The band of the antisymmetric Si-O stretch of O bonded to two Si (one mode per cell) at the reacting site before the step O-SiMe3* + BCl3 → O-BCl2* + SiMe3Cl (earlier: SiMe3(NMe2) binds at O-H and loses NMe2 as HNMe2) on Q³ α-cristobalite SiO2(101) surface (4.9 SiOH nm⁻²) (cell area 1.6 nm²) was studied in rev-vdW-DF2 (remark: such values missed their lab check in r2SCAN+rVV10), where its harmonic frequency ω equals 1043 cm-1.